Compound, Case, Functional, Remark, "lg of the substrate-to-substrate uptake rate ratio, Ru(0001) divided by SiO2, T = 150 °C", "lg of the substrate-to-substrate uptake rate ratio, Ru(0001) divided by SiO2, T = 250 °C", "lg of the substrate-to-substrate uptake rate ratio, Ru(0001) divided by SiO2, T = 350 °C"
clean (0001) surface of ruthenium in comparison with amorphous SiO2 bearing 4.1 OH per square nanometer, "initial uptake of tetrakis(dimethylamido)titanium after the inhibitor aniline (100 Pa; a full layer wherever it stays), precursor supplied at 10 Pa", transition-state theory on optB88-vdW//r2SCAN+rVV10 (no better than guessing on published processes), "r2SCAN+rVV10 missed its lab check on sticking probabilities; first steps on ideal surfaces, not a film's selectivity; one patch of a glass that a learned potential made; the slab has a lower form; this approach missed its lab check on selectivity; uptake on Ru(0001) may be too high; uptake on SiO2 may be too high", -4.4, -5.6, -6.4